Ga3In2AsSb4 in No. 160, (11-20) facet, 8.8 Å film by DFT (LDA) (remark: doubtful: it includes the strain energy of another functional's geometry) -> surface energy per unit area 0.60 J/m2
Tl3CoCl5 in I4/mcm, neutral Cl vacancy (4-fold site), 36-atom cell, from the pure elements by r²SCAN+rVV10 (remark: doubtful: it includes the strain energy of another functional's geometry) -> formation energy 2.93 eV
BiSn2SbSe5 in No. 8, Sn_Bi (q = 0) center, 36-atom cell, from the pure elements by BEEF-vdW (remark: doubtful: it includes the strain energy of another functional's geometry) -> formation energy -0.17 eV
Cd7MgSe4Te4 in No. 156, v_Se (q = 0) center (site 1 of 4), 48-atom cell by DFT (r2SCAN) -> average nearest-neighbor outward relaxation at the defect site -0.418 Å, maximum host-atom displacement 1.037 Å
WPt5Cu4 in P4/mmm by PET-OMat-S (machine-learned potential) (remark: without LO-TO splitting) -> highest optical phonon frequency at Γ 220 cm⁻¹
Sn5ZnMg2O8 in No. 25 by r²SCAN+rVV10 -> average distance from Zn to its 4 nearest neighbors 1.980 Å
TaWAs2 in Amm2 by rVV10 -> N(E) within ~0.4 eV of EF 0.572 states/eV per atom
Ga2Al3N3As2 in No. 5 by PBE0 (remark: doubtful: it includes the strain energy of another functional's geometry) -> ΔE_mix vs. C2 Ga5N3As2 and C2 Al5N3As2 33.90 meV atom⁻¹
Au3In2Sn, (010) film, about 8 Å thick (on the ordered crystal's own axes) by hybrid DFT (HSE06) -> calculated energy gap 0.00 eV
Zr2Gd2O7 in No. 227, F_O center (next to 2 Zr), 1 in 28 by DFT (r2SCAN) -> total spin magnetic moment of the cell 57 Bohr magnetons, largest local spin magnetic moment μ_spin 6.922 Bohr magnetons
gamma-PbGe4O9, v_O (q = 0) center (site 2 of 5), 28-atom cell, from the pure elements by MACE-MPA-0 (machine-learned potential) -> formation energy 3.61 eV
Pb2AlTi5 in No. 140, (100) facet, 10.6 Å film by r²SCAN+SOC -> N(E) within ~0.2 eV of EF 1.238 states/eV per atom